Simulation summary

According to r²SCAN, Y2IrSi (Amm2) (+1% uniaxial strain along [001]) (remark: without LO-TO splitting) has a highest Γ-point phonon frequency of 327 cm-1.
At the HSE level, CuIrAg$_4$ (I422) (remark: without LO-TO splitting) shows a highest Γ-point phonon frequency of 259 cm-1.
At the SevenNet-0 (machine-learned potential) level, Sc2PbZrO6 (R3) (remark: without LO-TO splitting) shows a highest Γ-point phonon frequency of 620 cm-1.
At the GGA-PBEsol level, B$_2$PAs (P$\bar{4}$m2) (biaxially strained by +1.5% in the (100) plane) (remark: without LO-TO splitting) shows a highest Γ-point phonon frequency of 746 cm-1.
According to rVV10, SnGeSe4 (C2/m) (-0.75% biaxial strain in the (100) plane) (remark: without LO-TO splitting) has a highest Γ-point phonon frequency of 235 cm-1.
At the r²SCAN level, Mg$_2$Zn$_4$Se$_4$TeS (Cm) (remark: without LO-TO splitting) shows a highest Γ-point phonon frequency of 334 cm-1.
At the r²SCAN level, Sr2Au2ZnSi5 (Amm2) (+0.5% uniaxial strain along [100]) (remark: without LO-TO splitting) shows a highest Γ-point phonon frequency of 351 cm-1.
According to GGA-PBEsol, Ca$_3$SbBr$_3$ (Pm$\bar{3}$m) (remark: without LO-TO splitting) has a highest Γ-point phonon frequency of 225 cm-1.
According to r²SCAN, AlBa$_2$SbO$_6$ (Fm$\bar{3}$m) (remark: without LO-TO splitting) has a highest Γ-point phonon frequency of 721 cm-1.
According to PET-MAD-S 1.6 (machine-learned potential), Pd$_2$VTiSi$_4$ (P4/mmm) (remark: without LO-TO splitting) has a highest Γ-point phonon frequency of 335 cm-1.
According to GGA-PBEsol, LuLaCN$_2$O$_2$ (P3m1) (remark: without LO-TO splitting) has a highest Γ-point phonon frequency of 2113 cm-1.
At the r²SCAN level, TiIn$_2$ZnO$_6$ (R3) (uniaxially strained by -1.5% along [0001]) (remark: without LO-TO splitting) shows a highest Γ-point phonon frequency of 681 cm-1.